| Crystal | Symmetry | Case | Method | Remark | Result |
|---|---|---|---|---|---|
| triclinic AuSbS₂(100) surface | #2 | 10.7 Å thick layer | LDA | doubtful: it includes the strain energy of another functional's geometry | specific surface energy 0.31 J m-2 |
| cubic FrAt (francium astatide) | #221 | - | PBEsol | - | Poisson's ratio (Voigt–Reuss–Hill average) 0.249; polycrystalline longitudinal sound velocity 1.753 km/s; isotropic aggregate VS 1.014 km/s; elastic-constant Debye temperature TD 90.35 K |
| cubic Fr₂NaFeCl₆ | #225 | neutral interstitial O (Oᵢ), 30-site supercell | TASK | - | total spin magnetic moment of the cell 17 μB; largest atomic spin magnetic moment 4.146 μB |
| rhombohedral CsInBr₃ | #148 | - | LDA | - | conduction-band effective mass 0.24 m₀ |